Computed values

Calculations on an ultrathin sheet of WMoTe4 (under an in-plane biaxial strain of -0.75%) with PBE yield a work function φ of 4.25 eV. Calculations on RuCo5 [Amm2] with PBEsol yield a longest Co–X distance (X = first-shell neighbor) of 2.569 Å.